Task: estimate the SevenNet-0 (machine-learned potential) result for KNaTaNbO6 [Pmmm] (remark: doubtful: the cell and its end members may not have kept one structure).
Answer: E_mix (ref. KNaNb₂O₆ and KNaTa₂O₆, both P4/mmm) 0.872 meV per atom